Computed values

α-cristobalite SiO2(101) surface with a single-silanol density of 4.9 nm⁻², reaction O-H* + MoCl5 → O-MoCl4* + HCl (first ligand exchange), 1.63 nm² surface cell by rev-vdW-DF2//r²SCAN+rVV10 (remark: not checked against measurements) → adsorption energy before reaction, E(adsorbed) − E(separated) -0.77 eV, energy of reaction between isolated reactants and isolated products -0.44 eV, E(adsorbed products) − E(separated reactants), before desorption -0.84 eV, product desorption energy 0.40 eV
clean GaN(10-10), etch step CF4(g) → CF3 (on 1 Ga and 1 N) + F (on 1 Ga) (CF4 breaking its C-F bond), 0.99 nm² surface cell by RPBE//r²SCAN+rVV10 (remark: not checked against measurements) → E_ads = E(surface + reactant) − E(surface) − E(reactant) 0.18 eV, energy change on forming the product from the separated reactants -1.78 eV
otherwise H-covered Si(001)-2×1, reaction GeH4(g) → GeH3* + H* (dissociative adsorption) at the two atoms of one dimer (bare Si and bare Si), 2.36 nm² cell by rev-vdW-DF2//r²SCAN+rVV10 (remark: not checked against measurements) → adsorption energy before reaction, E(adsorbed) − E(separated) -0.32 eV, E(product) − E(separated reactants) -2.29 eV
anatase TiO2(101) without adsorbates, etch step HCl(g) → Cl (on 1 Ti) + H (on 1 O) (HCl splitting its H-Cl bond, starting over Ti and O), 1.16 nm² surface cell by RPBE//r²SCAN+rVV10 (remark: not checked against measurements) → E_ads of the reactant prior to reaction (more negative = stronger binding) -0.02 eV, energy of the product relative to the separated reactants -0.41 eV
clean Si(001)-2×1, with its top two layers of Ge, reaction SiH2Cl2(g) → SiHCl2* + H* (dissociative adsorption) at the two atoms of one dimer (bare Ge and bare Ge), 2.36 nm² cell by rev-vdW-DF2//r²SCAN+rVV10 (remark: not checked against measurements) → adsorption energy before reaction, E(adsorbed) − E(separated) -0.42 eV, E(product) − E(separated reactants) -1.33 eV
hydroxylated wurtzite ZnO(0001), with 5.6 bridging OH per nm², reaction O-H* + InMe3 → O-InMe2* + CH4 (first ligand exchange), 1.08 nm² cell by rev-vdW-DF2//r²SCAN+rVV10 (remark: not checked against measurements; the polar slab has an unscreened field) → adsorption energy before reaction, E(adsorbed) − E(separated) -1.08 eV, energy of reaction between isolated reactants and isolated products -1.80 eV, reaction energy for the lowest-energy site found, between separated reactants and separated products -1.87 eV, E(adsorbed products) − E(separated reactants), before desorption -1.99 eV, product desorption energy 0.19 eV
hydroxylated β-Ga2O3(010) surface (5.8 terminal OH nm⁻², 5.8 bridging OH nm⁻²), reaction O-H* + InMe2(dmp) → O-InMe(dmp)* + CH4 (first ligand exchange; dmp = 3-dimethylaminopropyl), 1.37 nm² surface cell by HSE06-D3(BJ)//r²SCAN+rVV10 (remark: not checked against measurements) → adsorption energy before reaction, E(adsorbed) − E(separated) -0.92 eV, reaction energy for the lowest-energy site found, between separated reactants and separated products -1.70 eV
(0001) face of beta-Si3N4 carrying 6.0 NH2 and 6.0 NH groups per square nanometer, etch step (*N)2(*NH)Si(OH) + HF(g) → (*N)2SiF(OH)···*NH2 (HF adding across the Si-N back bond (to *NH)), 1.50 nm² surface cell by rev-vdW-DF2//r²SCAN+rVV10 (remark: not checked against measurements) → E_ads = E(surface + reactant) − E(surface) − E(reactant) -0.69 eV, energy change on forming the product from the separated reactants 0.39 eV
bare α-Al2O3(0001), reaction AlCl3 → AlCl2* + Cl* (dissociative adsorption), 1.37 nm² cell by r²SCAN+rVV10 (remark: not checked against measurements) → adsorption energy before reaction, E(adsorbed) − E(separated) -5.70 eV
clean Ge(001)-2×1, reaction NH3(g) → NH2* + H* (dissociative adsorption) at neighbouring atoms of two dimers in one row (bare Ge and bare Ge), 2.56 nm² cell by r²SCAN+rVV10 (remark: not checked against measurements) → adsorption energy before reaction, E(adsorbed) − E(separated) -1.23 eV, E(product) − E(separated reactants) -0.82 eV
AlN(10-10), with one NH2 on each top Al and one H on each top N, reaction N-AlMe2* + NH2 → N-AlMe(CH2)* + NH3 (hydrogen abstraction by a radical; following N-H* + AlMe3 → N-AlMe2* + CH4; the grafted Al is bonded to one N and one NH2 of the surface), 0.93 nm² cell by HSE06-D3(BJ)//r²SCAN+rVV10 (remark: not checked against measurements; no other adsorption site was searched) → E(pre-reaction complex) − E(surface) − E(gas-phase reactant) -0.17 eV
clean InP(001)-(2×4) with surface heterodimers, reaction CBr4(g) → CBr3* + Br* (dissociative adsorption; CBr3 goes to the In atom and Br to the P atom) at the two atoms of one dimer (bare In and bare P), 2.77 nm² surface cell by RPBE//r²SCAN+rVV10 (remark: not checked against measurements) → adsorption energy before reaction, E(adsorbed) − E(separated) -0.05 eV, E(product) − E(separated reactants) -0.54 eV, E(product, best site found) − E(separated reactants) -1.63 eV
bare AlAs(110) surface, reaction PH3(g) → PH2* + H* (dissociative adsorption; PH2 goes to the Al atom and H to the As atom) at two bonded surface atoms (bare Al and bare As), 1.36 nm² surface cell by RPBE//r²SCAN+rVV10 (remark: not checked against measurements) → adsorption energy before reaction, E(adsorbed) − E(separated) -0.44 eV, E(product) − E(separated reactants) -0.13 eV
clean (2×1)-reconstructed Si0.25Ge0.75(001), reaction SiH2Cl2(g) → SiHCl2* + H* (dissociative adsorption) at the two atoms of one dimer (bare Si and bare Si), 2.51 nm² surface cell by rev-vdW-DF2//r²SCAN+rVV10 (remark: not checked against measurements; one random arrangement of the alloy) → adsorption energy before reaction, E(adsorbed) − E(separated) -0.35 eV, E(product) − E(separated reactants) -2.07 eV